| Formula | Symmetry | System | Functional | Remark | Result |
|---|---|---|---|---|---|
| URh2Si2 | Fmmm | +2.25% biaxial strain in the (110) plane, other dimensions held | SevenNet-l3i5 (machine-learned potential) | - | energy relative to the unstrained cell 17.56 meV/atom; mean in-plane stress, positive in tension 7.162 GPa |
| keatite (SiO2) | - | uniaxially strained by +1.5% along [001], zero transverse strain | r²SCAN | doubtful | hole mass (harmonic mean over directions) 2.863 m_e |
| Ni5Ge | C2/m, monoclinic | - | MACE-MPA-0 (machine-learned potential) | - | bulk modulus 194 GPa |
| Li8Ba2Bi3Sb | Pm | - | HSE06 | - | computed smallest direct gap 0.890 eV |